formula & system & functional & remark & result \\
\hline
amorphous 4:2:3 indium-gallium-zinc oxide & O atom (bonded to 3 In and 1 Zn; 3.71 Å from the defect) at an O vacancy with one H 2.2 Å away (charge -1; as H on metal; the missing O was bonded to 1 In, 1 Ga and 2 Zn; the metals nearest to the vacant site are Zn at 1.4 Å, Ga at 1.5 Å, Zn at 2.0 Å, In at 2.4 Å and Zn at 3.4 Å) & r2SCAN meta-GGA & not checked against measurements; a learned potential made the glass; it may ionize in a larger cell; metals trap two of the electrons, and in HSE06 such forms are almost never as stable as charge +1; without the cell's charged background, about 0.2 eV higher per unit of positive charge; with the core hole its sign may differ & O 1s binding energy shift in the initial-state approximation, relative to the O mean in the pristine film 0.13 eV; O 1s BE shift (initial state only, same atom, defective minus pristine) -0.20 eV \\
amorphous gallium-zinc oxide (1:5 Ga:Zn) & O atom (bonded to 1 Ga and 2 Zn; 2.92 Å from the defect) at interstitial H (charge -1; as H on metal; nearest metals Zn at 1.6 Å, Zn at 1.7 Å, Ga at 3.3 Å, Zn at 3.4 Å and Zn at 3.5 Å) & r2SCAN meta-GGA & not checked against measurements; a learned potential made the glass; usually not the lowest form at this charge; includes a lasting rearrangement of the glass; without the cell's charged background, about 0.2 eV higher per unit of positive charge; with the core hole its sign may differ & O 1s binding energy shift in the initial-state approximation, relative to the O mean in the pristine film -0.45 eV; O 1s BE shift (initial state only, same atom, defective minus pristine) -0.20 eV \\
amorphous indium-zinc oxide (1:5 In:Zn) & O atom (bonded to 4 Zn; 3.43 Å from the defect) at interstitial H (charge -1; as H on metal; nearest metals Zn at 1.7 Å, Zn at 1.7 Å, Zn at 1.7 Å, Zn at 3.3 Å and Zn at 3.4 Å) & r2SCAN meta-GGA & not checked against measurements; a learned potential made the glass; usually not the lowest form at this charge; without the cell's charged background, about 0.2 eV higher per unit of positive charge; with the core hole its sign may differ & O 1s binding energy shift in the initial-state approximation, relative to the O mean in the pristine film 0.00 eV; O 1s BE shift (initial state only, same atom, defective minus pristine) -0.07 eV \\
amorphous indium-zinc oxide (1:1 In:Zn) & O atom (bonded to 4 In; 3.53 Å from the defect) at interstitial H (charge -1; as H on metal; nearest metals Zn at 1.7 Å, In at 1.9 Å, Zn at 2.9 Å, Zn at 3.3 Å and Zn at 3.4 Å) & r2SCAN meta-GGA & not checked against measurements; a learned potential made the glass; usually not the lowest form at this charge; includes a lasting rearrangement of the glass; without the cell's charged background, about 0.2 eV higher per unit of positive charge; with the core hole its sign may differ & O 1s binding energy shift in the initial-state approximation, relative to the O mean in the pristine film 0.19 eV; O 1s BE shift (initial state only, same atom, defective minus pristine) 0.06 eV \\
amorphous 1:2:1 indium-gallium-zinc oxide & O atom (bonded to 1 In, 1 Ga and 1 Zn; 2.66 Å from the defect) at interstitial H (charge +1; as a hydroxyl; nearest metals Ga at 2.4 Å, Zn at 2.6 Å, Ga at 2.7 Å, Ga at 3.3 Å and In at 3.4 Å) & r2SCAN meta-GGA & not checked against measurements; a learned potential made the glass; without the cell's charged background, about 0.2 eV higher per unit of positive charge; with the core hole its sign may differ & O 1s binding energy shift in the initial-state approximation, relative to the O mean in the pristine film 0.55 eV; O 1s BE shift (initial state only, same atom, defective minus pristine) 0.30 eV \\
amorphous 4:1:1 indium-gallium-zinc oxide & O atom (bonded to 2 In, 1 Ga and 1 Zn; 3.49 Å from the defect) at an O vacancy (charge 0; the missing O was bonded to 2 In, 1 Ga and 1 Zn; nearest metals Zn at 1.7 Å, Ga at 2.0 Å, In at 2.4 Å, In at 2.6 Å and Ga at 3.2 Å) & r2SCAN meta-GGA & not checked against measurements; a learned potential made the glass; with the core hole its sign may differ & O 1s binding energy shift in the initial-state approximation, relative to the O mean in the pristine film 0.63 eV; O 1s BE shift (initial state only, same atom, defective minus pristine) 0.08 eV \\
amorphous indium-zinc oxide (2:1 In:Zn) & O atom (bonded to 2 In and 2 Zn; 3.74 Å from the defect) at interstitial H (charge -1; as a hydroxyl; nearest metals Zn at 2.3 Å, Zn at 2.4 Å, Zn at 2.7 Å, In at 2.7 Å and In at 3.0 Å) & r2SCAN meta-GGA & not checked against measurements; a learned potential made the glass; it may ionize in a larger cell; metals trap two of the electrons, and in HSE06 such forms are almost never as stable as charge +1; without the cell's charged background, about 0.2 eV higher per unit of positive charge; with the core hole its sign may differ & O 1s binding energy shift in the initial-state approximation, relative to the O mean in the pristine film 0.33 eV; O 1s BE shift (initial state only, same atom, defective minus pristine) 0.16 eV \\
amorphous indium-zinc oxide (1:2 In:Zn) & O atom (bonded to 2 In and 2 Zn; 3.46 Å from the defect) at an O vacancy (charge +2; the missing O was bonded to 5 Zn; nearest metals Zn at 2.0 Å, Zn at 2.1 Å, Zn at 2.1 Å, Zn at 2.5 Å and Zn at 2.5 Å) & r2SCAN meta-GGA & not checked against measurements; a learned potential made the glass; includes a lasting rearrangement of the glass; without the cell's charged background, about 0.2 eV higher per unit of positive charge; with the core hole its sign may differ & O 1s binding energy shift in the initial-state approximation, relative to the O mean in the pristine film -0.39 eV; O 1s BE shift (initial state only, same atom, defective minus pristine) -0.51 eV \\
amorphous gallium-zinc oxide (1:1 Ga:Zn) & O atom (neighbours Ga at 1.83 Å (which has 4 O), Zn at 1.88 Å (3 O), Zn at 1.95 Å (4 O)), non-defective cell, melt-quench realization 3 & r2SCAN meta-GGA & not checked against measurements; a learned potential made the glass & O 1s binding energy shift in the initial-state approximation, relative to the O mean in the pristine film -0.09 eV \\
amorphous indium-gallium oxide (2:1 In:Ga) & O atom (bonded to 3 In and 1 Ga; 3.58 Å from the defect) at an O vacancy (charge +2; the missing O was bonded to 2 In and 2 Ga; nearest metals In at 1.8 Å, Ga at 2.1 Å, In at 2.2 Å, Ga at 2.6 Å and Ga at 3.4 Å) & r2SCAN meta-GGA & not checked against measurements; a learned potential made the glass; includes a lasting rearrangement of the glass; without the cell's charged background, about 0.2 eV higher per unit of positive charge; with the core hole its sign may differ & O 1s binding energy shift in the initial-state approximation, relative to the O mean in the pristine film -0.33 eV; O 1s BE shift (initial state only, same atom, defective minus pristine) -0.48 eV \\
amorphous 3:1:2 indium-gallium-zinc oxide & O atom (bonded to 3 In and 1 Zn; to 2 In and 1 Zn without the defect; 2.72 Å from the defect) at an O vacancy holding two H (charge +2; as one H on metal and a hydroxyl; the missing O was bonded to 4 In; nearest metals In at 2.1 Å, In at 2.3 Å, In at 2.3 Å, In at 2.6 Å and Ga at 3.5 Å) & r2SCAN meta-GGA & not checked against measurements; a learned potential made the glass; without the cell's charged background, about 0.2 eV higher per unit of positive charge; with the core hole its sign may differ & O 1s binding energy shift in the initial-state approximation, relative to the O mean in the pristine film -0.02 eV; O 1s BE shift (initial state only, same atom, defective minus pristine) 0.41 eV \\
amorphous indium-gallium oxide (1:2 In:Ga) & O atom (bonded to 1 In and 2 Ga; to 2 In and 1 Ga without the defect; 1.63 Å from the defect) at an O vacancy with one H 3.4 Å away (charge +1; as H on metal; the missing O was bonded to 1 In and 3 Ga; the metals nearest to the vacant site are Ga at 1.8 Å, Ga at 2.0 Å, Ga at 2.2 Å, In at 2.7 Å and Ga at 3.3 Å) & r2SCAN meta-GGA & not checked against measurements; a learned potential made the glass; without the cell's charged background, about 0.2 eV higher per unit of positive charge; with the core hole its sign may differ & O 1s binding energy shift in the initial-state approximation, relative to the O mean in the pristine film -0.09 eV; O 1s BE shift (initial state only, same atom, defective minus pristine) 0.36 eV \\
amorphous Ga-Zn oxide (Ga:Zn = 5:1) & O atom (bonded to 3 Ga; 3.43 Å from the defect) at an O vacancy (charge +2; the missing O was bonded to 3 Ga; nearest metals Ga at 1.8 Å, Ga at 2.4 Å, Ga at 2.6 Å, Ga at 2.9 Å and Ga at 3.3 Å) & r2SCAN meta-GGA & not checked against measurements; a learned potential made the glass; includes a lasting rearrangement of the glass; without the cell's charged background, about 0.2 eV higher per unit of positive charge; with the core hole its sign may differ & O 1s binding energy shift in the initial-state approximation, relative to the O mean in the pristine film 0.12 eV; O 1s BE shift (initial state only, same atom, defective minus pristine) -0.05 eV \\
amorphous Ga-Zn oxide (Ga:Zn = 1:2) & O atom (bonded to 4 Zn; 2.82 Å from the defect) at an O vacancy holding two H (charge 0; as two H on metals; the missing O was bonded to 1 Ga and 3 Zn; nearest metals Ga at 1.7 Å, Zn at 2.2 Å, Zn at 2.4 Å, Zn at 2.5 Å and Zn at 3.3 Å) & r2SCAN meta-GGA & not checked against measurements; a learned potential made the glass; includes a lasting rearrangement of the glass; with the core hole its sign may differ & O 1s binding energy shift in the initial-state approximation, relative to the O mean in the pristine film -0.21 eV; O 1s BE shift (initial state only, same atom, defective minus pristine) 0.22 eV \\
amorphous 2:1:3 indium-gallium-zinc oxide & O atom (bonded to 2 In and 2 Zn; 2.55 Å from the defect) at interstitial H (charge -1; as H on metal; nearest metals Ga at 1.6 Å, In at 1.9 Å, Zn at 2.7 Å, Zn at 3.0 Å and Ga at 3.2 Å) & r2SCAN meta-GGA & not checked against measurements; a learned potential made the glass; usually not the lowest form at this charge; without the cell's charged background, about 0.2 eV higher per unit of positive charge; with the core hole its sign may differ & O 1s binding energy shift in the initial-state approximation, relative to the O mean in the pristine film -0.28 eV; O 1s BE shift (initial state only, same atom, defective minus pristine) -0.16 eV \\
amorphous In-Zn oxide (In:Zn = 5:1) & O atom (neighbours Zn at 1.97 Å (which has 4 O), In at 2.23 Å (5 O), In at 2.27 Å (5 O), In at 2.33 Å (6 O); 2.8 Å from the defect) at interstitial H (charge -1; as H on metal; nearest metals In at 1.7 Å, In at 1.8 Å, In at 2.7 Å, Zn at 3.4 Å and Zn at 3.6 Å) & r2SCAN meta-GGA & not checked against measurements; a learned potential made the glass; usually not the lowest form at this charge; without the cell's charged background, about 0.2 eV higher per unit of positive charge; with the core hole its sign may differ & O 1s binding energy shift in the initial-state approximation, relative to the O mean in the pristine film -0.28 eV; O 1s BE shift (initial state only, same atom, defective minus pristine) -0.72 eV \\
amorphous 1:3:6 indium-gallium-zinc oxide & O atom (bonded to 1 In and 3 Zn; 2.94 Å from the defect) at an O vacancy with one H 4.2 Å away (charge -1; as H on metal; the missing O was bonded to 1 Ga and 3 Zn; the metals nearest to the vacant site are Zn at 1.4 Å, Zn at 1.4 Å, Zn at 1.6 Å, Zn at 3.4 Å and Zn at 3.4 Å) & r2SCAN meta-GGA & not checked against measurements; a learned potential made the glass; metals trap two of the electrons, and in HSE06 such forms are almost never as stable as charge +1; without the cell's charged background, about 0.2 eV higher per unit of positive charge; with the core hole its sign may differ & O 1s binding energy shift in the initial-state approximation, relative to the O mean in the pristine film -0.63 eV; O 1s BE shift (initial state only, same atom, defective minus pristine) 0.04 eV \\
amorphous In-Ga-Zn oxide (In:Ga:Zn = 2:1:2) & O atom (bonded to 2 In, 1 Ga and 1 Zn; 2.60 Å from the defect) at an O vacancy with one H 2.3 Å away (charge -1; as H on metal; the missing O was bonded to 2 In and 1 Zn; the metals nearest to the vacant site are In at 1.6 Å, In at 1.8 Å, Zn at 2.3 Å, Zn at 2.8 Å and Zn at 3.3 Å) & r2SCAN meta-GGA & not checked against measurements; a learned potential made the glass; metals trap two of the electrons, and in HSE06 such forms are almost never as stable as charge +1; without the cell's charged background, about 0.2 eV higher per unit of positive charge; with the core hole its sign may differ & O 1s binding energy shift in the initial-state approximation, relative to the O mean in the pristine film 0.30 eV; O 1s BE shift (initial state only, same atom, defective minus pristine) -0.03 eV \\
amorphous Ga$_{2}$O$_{3}$ (a-Ga$_{2}$O$_{3}$) & O atom (bonded to 3 Ga; 3.30 Å from the defect) at an O vacancy with one H 2.9 Å away (charge -1; as H on metal; the missing O was bonded to 3 Ga; the metals nearest to the vacant site are Ga at 1.3 Å, Ga at 1.6 Å, Ga at 2.6 Å, Ga at 3.5 Å and Ga at 3.5 Å) & r2SCAN meta-GGA & not checked against measurements; a learned potential made the glass; metals trap two of the electrons; without the cell's charged background, about 0.2 eV higher per unit of positive charge; with the core hole its sign may differ & O 1s binding energy shift in the initial-state approximation, relative to the O mean in the pristine film -0.54 eV; O 1s BE shift (initial state only, same atom, defective minus pristine) -0.68 eV \\
amorphous In-Ga-Zn oxide (In:Ga:Zn = 10:1:1) & O atom (bonded to 4 In; 2.80 Å from the defect) at an O vacancy holding two H (charge 0; as two H on metals; the missing O was bonded to 2 In and 1 Ga; nearest metals In at 1.8 Å, In at 2.1 Å, Ga at 2.9 Å, In at 3.2 Å and In at 3.5 Å) & r2SCAN meta-GGA & not checked against measurements; a learned potential made the glass; with the core hole its sign may differ & O 1s binding energy shift in the initial-state approximation, relative to the O mean in the pristine film 0.31 eV; O 1s BE shift (initial state only, same atom, defective minus pristine) 0.06 eV \\
amorphous 1:1:2 indium-gallium-zinc oxide & O atom (bonded to 2 Ga and 1 Zn; 3.29 Å from the defect) at an O vacancy (charge 0; the missing O was bonded to 1 In, 1 Ga and 2 Zn; nearest metals Ga at 1.6 Å, In at 1.6 Å, Zn at 2.7 Å, Zn at 2.9 Å and Ga at 3.1 Å) & r2SCAN meta-GGA & not checked against measurements; a learned potential made the glass; with the core hole its sign may differ & O 1s binding energy shift in the initial-state approximation, relative to the O mean in the pristine film -0.15 eV; O 1s BE shift (initial state only, same atom, defective minus pristine) -0.21 eV \\
amorphous 5:1:6 indium-gallium-zinc oxide & O atom (bonded to 1 Ga and 2 Zn; 3.32 Å from the defect) at interstitial H (charge +1; as a hydroxyl; nearest metals Zn at 2.4 Å, Ga at 2.5 Å, In at 2.7 Å, In at 2.7 Å and In at 3.0 Å) & r2SCAN meta-GGA & not checked against measurements; a learned potential made the glass; includes a lasting rearrangement of the glass; without the cell's charged background, about 0.2 eV higher per unit of positive charge; with the core hole its sign may differ & O 1s binding energy shift in the initial-state approximation, relative to the O mean in the pristine film -0.13 eV; O 1s BE shift (initial state only, same atom, defective minus pristine) 0.06 eV \\
amorphous In-Ga-Zn oxide (In:Ga:Zn = 1:1:4) & O atom (neighbours Ga at 1.85 Å (which has 4 O), Zn at 1.97 Å (3 O), In at 2.10 Å (5 O); 2.73 Å from the defect) at an O vacancy holding one H (charge +1; as H on metal; the missing O was bonded to 1 In and 2 Zn; nearest metals Zn at 1.7 Å, Zn at 1.7 Å, Zn at 2.8 Å, In at 3.0 Å and In at 3.3 Å) & r2SCAN meta-GGA & not checked against measurements; a learned potential made the glass; includes a lasting rearrangement of the glass; without the cell's charged background, about 0.2 eV higher per unit of positive charge; with the core hole its sign may differ & O 1s binding energy shift in the initial-state approximation, relative to the O mean in the pristine film -0.48 eV; O 1s BE shift (initial state only, same atom, defective minus pristine) -0.74 eV \\
amorphous 1:4:1 indium-gallium-zinc oxide & O atom (bonded to 3 Ga and 1 Zn; 3.48 Å from the defect) at an O vacancy with one H 2.0 Å away (charge -1; as H on metal; the missing O was bonded to 1 In and 2 Ga; the metals nearest to the vacant site are Ga at 1.5 Å, In at 1.6 Å, Ga at 2.3 Å, Ga at 3.3 Å and Zn at 3.6 Å) & r2SCAN meta-GGA & not checked against measurements; a learned potential made the glass; metals trap two of the electrons, and in HSE06 such forms are almost never as stable as charge +1; without the cell's charged background, about 0.2 eV higher per unit of positive charge; with the core hole its sign may differ & O 1s binding energy shift in the initial-state approximation, relative to the O mean in the pristine film 1.20 eV; O 1s BE shift (initial state only, same atom, defective minus pristine) -0.12 eV \\